Calculations on an Al atom (bonded to O and 2 C, and to N of the surface) of intact adsorbed AlMe2(OiPr) on β-Si3N4(0001) with 6.0 NH2 and 6.0 NH per nm² (coverage 0.67 per nm²) with HSE06 ΔSCF on r2SCAN+rVV10 geometries (remark: its lab check passed, but had no case like this; its calibration, in a metal, may not carry over) yield a core-level Al 2p3/2 binding energy (from the vacuum level of the adsorbate-free surface, calibrated to one measured line) of 76.55 eV.
Calculations on substitutional N at the O site in a-InGaZnO with In:Ga:Zn = 10:1:1 (site: O, original coordination: 4 In (2.09, 2.15, 2.26, 2.42 Å)) with DFT-HSE06 (remark: a learned potential made the glass; not checked against measurements, and a related check on crystals missed; the RPA puts such levels lower in energy; one site in one model; includes a lasting rearrangement of the glass) yield a transition level below conduction band (+1/-1) of 0.39 eV.
With transition-state theory on optB88-vdW//r2SCAN+rVV10, we obtain for the reaction [C2H3O2]* + Ru(tmm)(CO)3 → [C2H3O2]Ru(tmm)(CO)2* + CO (Ru(tmm)(CO)3 = tricarbonyl(trimethylenemethane)ruthenium) at a full inhibitor layer of acetic acid (bound by AcOH + OH* → C2H3O2* + H2O; 0.7 per nm²) on methyl-functionalized amorphous SiO$_{2}$ (model of SiOCH) with 2.8 Si-CH$_{3}$/nm² and 1.4 OH/nm² (at a gas pressure of 10 Pa, in a 1.45 nm² simulation cell) (remark: not checked against measurements; an unconfirmed saddle; one patch of a glass that a learned potential made; the slab may have a lower form; with estimated vibrations) a log10 of the net rate per site in s⁻¹, ignoring competing reactions (150 °C) of -16.9, a log10 of the net rate per site in s⁻¹, ignoring competing reactions (250 °C) of -13.8 and a log10 of the net rate per site in s⁻¹, ignoring competing reactions (350 °C) of -11.6.
With harmonic transition-state theory on RPBE//rev-vdW-DF2, we obtain for the surface reaction SiCl$_{2}$(CH$_{3}$)$_{2}$_ads → SiCl$_{2}$CH$_{3}$_ads + CH$_{3}$_ads over Ir(111) (remark: a lower path, on which other bonds change too, may exist; further bonds break past the saddle) a log10 of the backward rate constant in s⁻¹ (300 °C, per site at unit coverages) of -7.5 and a log10 of the reaction probability per collision from the gas (300 °C) of -22.1.
With optB88-vdW//rev-vdW-DF2, we obtain for the splitting of surface-bound RhH into adsorbed rhodium and hydrogen atoms on Rh(111) (remark: this method puts whole depositions too far uphill) a reaction energy (each species adsorbed separately) of 0.06 eV.
Calculations on a free-standing β-Ga$_{2}$O$_{3}$ (001) slab (C2/m phase) with 6 cation layers (5 H$_{2}$O adsorbed per side per 37 Å², (2×1) surface unit cell, indices of the 12.2 × 3.0 × 5.8 Å bulk cell) with LDA on r2SCAN+rVV10 geometries (remark: not checked against measurements; some molecules are loosely bound and turn easily; sensitive to the arrangement of H) yield a magnitude of the difference between its faces' vacuum levels of 0.00 eV.
Calculations on substitutional Li solute on the Cu site at a coherent (111) twin boundary in copper (space group Fm$\bar{3}$m, cubic) with DFT-r2SCAN (remark: not checked against measurements) yield a segregation energy (on the site nearest the fault plane, negative if bound) of -0.014 eV.
Calculations on an O atom (bonded to 2 Ga and 1 Zn; 3.05 Å from the defect) at an O vacancy (charge +2; the missing O was bonded to 1 In and 2 Ga; nearest metals Ga at 2.3 Å, In at 2.3 Å, Ga at 2.8 Å, Ga at 3.2 Å and Ga at 3.2 Å) in amorphous In-Ga-Zn oxide (In:Ga:Zn = 1:3:2) with HSE06 on r2SCAN geometries (remark: such values missed their lab check; a learned potential made the glass; the sign means little, as η is near 1) yield a quadrupole coupling C_Q of ¹⁷O of 4.54 MHz.
With r2SCAN with semicore states, we obtain for an O atom (bonded to 2 In and 1 Zn at 1.91 to 2.07 Å) in amorphous mixed oxide of indium, gallium and zinc in the atomic proportions 1:1:2 (defect-free, melt-quenched sample 6) (remark: such values missed their lab check; a learned potential made the glass) a quadrupole coupling C_Q of ¹⁷O of 3.24 MHz.
Calculations on the carbon–hydrogen complex (C$_\text{O}$–H$_\text{i}$) in monoclinic zirconia (charge +1, at a 3-fold site of O, C1 symmetry, local vibrational mode: the 3rd highest of 3, mainly a stretch of O-C) with HSE06 at r2SCAN's lattice (remark: its lab check passed, but had no case like this) yield a harmonic wavenumber of 908 cm-1.
Calculations on gaseous CH3C(N)NC(CH3)3 with ωB97M-V//ωB97X-D3(BJ) (remark: not checked against measurements) yield an adiabatic electron affinity of 1.92 eV.
With CCSD(T)//ωB97X-D3(BJ), we obtain for the H⁻ + O channel in DEA to gaseous OH (remark: not checked against measurements) a thermochemical threshold energy at 0 K of 3.62 eV.
Calculations on the gas-phase dissociative electron attachment e⁻ + SnH3(tBu) → SnH2(tBu)⁻ + H with PBE0-D3(BJ)//ωB97X-D3(BJ) (remark: not checked against measurements) yield a thermochemical threshold energy at 0 K of 1.31 eV.
With RPBE, we obtain for Si vacancy in ZrSi (space group Cmcm) (remark: the same calculation in r2SCAN missed its lab check on diffusion in compounds) an effective formation energy (stoichiometric crystal at 300 °C) of 2.10 eV.
With PBEsol ΔSCF on r2SCAN+rVV10 geometries, we obtain for a Hf atom (bonded to 4 N, and to N of the surface) of intact adsorbed Hf(NMe2)4 on clean TiN(100) (at a coverage of 0.86/nm²) (remark: not checked against measurements; less sure for a transition metal in a compound) a core-level Hf 4f7/2 binding-energy shift (relative to Hf bonded to 4 N in gaseous Hf(NMe2)4, after adding the adsorbate-free surface's work function) of -1.36 eV.
With optB88-vdW//rev-vdW-DF2, we obtain for the reaction CH2C* + O* → CHC* + OH* on Mo(110) (remark: the same calculation in rev-vdW-DF2 missed its lab check; only an estimate, as no saddle converged) an activation barrier from the separately adsorbed reactants of 1.14 eV.